formula  symmetry  system  functional  remark  result
orthorhombic PtLa₄SeS₂  Imma, no. 74  ordered Imma structure with 46% unlike-atom pairs  HISS+SOC  -  DOS within ~0.4 eV of E_F 0.496 states/eV per atom
tetragonal HgSn₄SeTe₄  I4mm, no. 107  -  r2SCAN  -  E_form -0.2 eV per atom
monoclinic Fe₂CoSe₄  C2/m, no. 12  -  PBEsol+SOC  -  DOS within ~0.2 eV of E_F 0.843 states/eV per atom; maximum local spin moment 1.089 Bohr magnetons; largest orbital moment magnitude on any atom 0.034 Bohr magnetons
cubic ThCs₂I₆  Fm3̄m, no. 225  -  MS-B86bl  -  E_form -1.5 eV per atom
Ni2Mn  P-3m1  -  r2SCAN  not the ground state  DOS within ~0.2 eV of E_F 1.028 states/eV per atom; mean Fermi speed 2.583 10⁵ m/s; spin polarization P close to the Fermi level -70.07 %; maximum local spin moment 3.663 Bohr magnetons
rhombohedral PdCo₄  R3̄m, no. 166  FM spin arrangement  LDA  -  calculated bandgap energy 0.0 eV
rhombohedral ZnAu₂PdY₄  R3̄m, no. 166  -  r2SCAN  -  a-axis lattice constant 5.034 Å; c 24.65 Å; crystallographic density D_x 8.483 g/cm3; mean nearest-neighbour distance 3.039 Å; minimum first-shell distance around Pd 3.012 Å; maximum distance from Pd to its first-shell neighbors 3.066 Å
tetragonal FeZn₃S₄  I4̄2m, no. 121  -  PBEsol  -  E_form -0.6 eV per atom